Calculated properties

Calculations on WScNiLiO6 [R3] with HSE06 hybrid DFT yield a calculated smallest direct gap of 4.32 eV, a crystallographic density Dx of 6.12 g/cm3 and an energy above the convex hull of competing phases of 49 meV atom⁻¹. With HSE06 hybrid DFT, we obtain for CuAg2SbS4 [I-42m] a calculated smallest direct gap of 0.69 eV and a calculated band gap in the presence of spin-orbit coupling of 0.67 eV. With r2SCAN+rVV10, we obtain for HfSc2Ge4Se9 [P-1] a calculated smallest direct gap of 1.15 eV. With HSE06 hybrid DFT, we obtain for cesium stannate [Cmcm] a calculated smallest direct gap of 4.22 eV, a crystallographic density Dx of 5.57 g/cm3 and an energy above the convex hull of competing phases of -36 meV atom⁻¹.